r2SCAN+U+rVV10 gives Rb2Fe2Br7 (P1) a net moment of 0.0 μB per atom.

r2SCAN+U+rVV10 gives Ag2Fe2Cl7 (P21) a net moment of 0.1 μB per atom.

rVV10 predicts that anti-CdCl2-type Y2C has a net moment of 0.1 μB per atom.

DFT-r2SCAN gives Sr9In4 (I4/m) a net moment of 0.0 μB per atom.

DFT-r2SCAN gives Ba2Sr3Mg2 (Cmmm) a net moment of 0.0 μB per atom.

DFT-r2SCAN predicts that VCrFeGa (F-43m) has a net moment of 0.9 μB per atom.

r2SCAN+rVV10 gives Cs2N2F (C2/m) a net moment of 0.0 μB per atom.

r2SCAN+U gives CuPd3O6 (P1) a net moment of 0.1 μB per atom.